Calculated properties

Calculations on B3 beryllium sulfide (-1.5% isotropic strain within the (110) plane) with GGA-PBEsol yield a strain energy of 4.819 meV atom⁻¹ and an avg. in-plane stress (+ = tension) of -3.431 GPa.

Calculations on zincblende zinc sulfide ([110] axis strained uniaxially by +2%) with GGA-PBEsol yield a strain energy of 2.108 meV atom⁻¹ and a uniaxial stress (+ tensile, − compressive) of 1.855 GPa.

With GGA-PBEsol, we obtain for Ba2Au2SnSbGe4 (space group Amm2) a ΔE$_f$ of -0.51 eV per atom.

With PET-OMat-S (machine-learned potential), we obtain for BaPdZnAl (space group R3m) a lowest optical phonon frequency at Γ (imaginary shown as negative) of 49.14 cm⁻¹.

Calculations on AlBNP (space group Pmc21) (+1.5% biaxial strain in the (100) plane) with r²SCAN (remark: without LO-TO splitting) yield a maximum zone-center phonon frequency (no LO-TO splitting) of 859 cm⁻¹.

Calculations on Pb$_3$Ge$_2$Si (space group Imm2) with PET-MAD-S 1.6 (machine-learned potential) yield a bulk modulus K of 45 GPa.

With SevenNet-l3i5 (machine-learned potential), we obtain for AlB$_2$P$_2$Sb (space group P3m1) an elastic stiffness c44 of 53.96 GPa, a polycrystalline Poisson's ratio ν (Hill average) of 0.224, a Vickers hardness predicted by an empirical model of 8.640 GPa, a longitudinal wave speed c$_L$ in a polycrystal of 6.390 km s⁻¹, a polycrystalline transverse sound velocity of 3.810 km s⁻¹ and a Debye characteristic temperature from elastic data of 495.1 K.

With HSE, we obtain for MgBeZn$_2$Te$_4$ (space group R3m) a volumetric mass density of 4.924 g cm⁻³, a mean nearest-neighbor separation of 2.594 Å, a lattice constant a of 4.300 Å, a c of 42.62 Å and an average nearest-neighbor distance at the 4-coordinate Te site of 2.646 Å.

Calculations on SiGe (space group R$\bar{3}$m) (+1% isotropic strain within the (11$\bar{2}$0) plane) with r²SCAN yield a mean atomic volume of 21.7 Å³/atom.

With r2SCAN0, we obtain for Cs$_3$ReO$_4$ (space group I$\bar{4}$2m) a computed E$_g$^dir of 4.367 eV.

With vdW-DF3-opt2, we obtain for Sr4MgZnAl2In4 (space group P1) an average DOS within approximately ±0.4 eV of the Fermi level of 0.433 states/eV per atom.

With GGA-PBEsol, we obtain for PbScO$_2$F (space group P2$_1$/m) a volumetric mass density of 6.532 g cm⁻³, a mean nearest-neighbor separation of 2.068 Å, a lattice parameter b of 3.876 Å, a c of 8.007 Å, a conventional unit-cell parameter β of 92.12 deg and an average nearest-neighbor distance at the 4-coordinate Sc site of 2.029 Å.

With GGA-PBEsol, we obtain for Si$_7$Ge (space group P$\bar{4}$3m) an average κ$_L$ at 300 K of 54.83 W/m·K and an average lattice thermal conductivity of the isotopically pure crystal at 300 K of 60.21 W/m·K.

Calculations on BF$_2$ (space group P2$_1$/c) with r2SCAN+D4 yield a computed E$_g$^dir of 5.602 eV.

With r²SCAN, we obtain for NaK$_3$ZrSe$_4$ (space group P$\bar{4}$3m) (using the NaAg$_3$ZrSe$_4$ cell parameters) a low-frequency dielectric constant of 7.2.

With GGA-PBEsol, we obtain for ZrNbW$_2$Ge$_2$ (space group P4mm) a ΔE$_f$ of -0.33 eV per atom.